With PBE+D3(BJ), we obtain for a 2D slab of gallium selenide (GaSe) a valence band maximum below the vacuum level of 5.89 eV. Calculations on the (100) surface of Zn5SSe4 (space group I-4m2) (4.0 Å film) with GGA-PBEsol yield a valence band maximum below the vacuum level of 5.77 eV. With GGA-PBE, we obtain for a (11-20) slab of InAl2Sb3 (space group P3m1) (4.4 Å film) a valence band maximum below the vacuum level of 4.99 eV. With GGA-PBE, we obtain for the (0001) surface of ilmenite-type MgGeO3 (space group R-3) (18.6 Å film) a valence band maximum below the vacuum level of 5.78 eV. With LDA, we obtain for a 2D slab of 3R-molybdenum diselenide (4 layers) (remark: doubtful) a valence band maximum below the vacuum level of 4.92 eV. Calculations on a (010) slab of SnSi5 (space group Imm2) (5.9 Å film, hydrogen-capped) with GGA-PBE yield a valence band maximum below the vacuum level of 4.36 eV. Calculations on a sheet of Sb2Se3 with GGA-PBEsol yield a valence band maximum below the vacuum level of 5.16 eV. With LAK, we obtain for a (10-10) slab of wurtzite magnesium sulfide (13.9 Å film) a valence band maximum below the vacuum level of 6.55 eV.